Computed values

| formula | system | functional | remark | result |
|---|---|---|---|---|
| regular Si-Si bond with an added N atom near the SiO₂/Si(001) interface | 0.2 Å into the amorphous SiO2 from interface 2 | HSE06 hybrid DFT | one site in one model; the defect moves or rebonds away from this site; not checked against measurements | binding energy E_b with respect to a free N atom (E_F at the Si VBM, E_b > 0 if bound) 5.66 eV; nitrogen binding energy referenced to the free atom for a Fermi level in the middle of the silicon band gap (positive when bound) 5.09 eV |
| an O vacancy with added N near the interface of amorphous HfO2 on amorphous InGa3Zn2O8 | 2.0 Å into the amorphous HfO2 from interface 1 | HSE06 hybrid DFT | one site in one model; includes a wider rearrangement of the stack; a lower state of another sort isn't counted; a lower structure may be missing; the defect moves or rebonds away from this site; not checked against measurements | energy released on binding a free N atom, with the Fermi level at the valence-band maximum of amorphous InGa₃Zn₂O₈ 9.64 eV; binding energy of N relative to a free N atom (positive if bound), Fermi level at midgap of amorphous InGa₃Zn₂O₈ 5.35 eV |